First-principles data

[r²SCAN+U] Ni₃Fe₂GeO₈ in R3m: density = 5.67 g/cm³
[DFT-r2SCAN] matlockite-type SrBrF in P4/nmm: net moment = 0.00 μB/atom
[PBE0] CsRb₃Cl₄ in Im3̄m: calculated band gap = 6.90 eV
[DFT-r2SCAN] CoSe in F4̄3m: density = 5.44 g/cm³, energy above competing phases = -7 meV/atom, cohesive energy = 3.93 eV/atom; vs experimental value: CoSe (NiAs type, P63/mmc): density = 7.65 g/cm³; CoSe (P63/mmc): cohesive energy = 721 kJ/mol (heats of formation)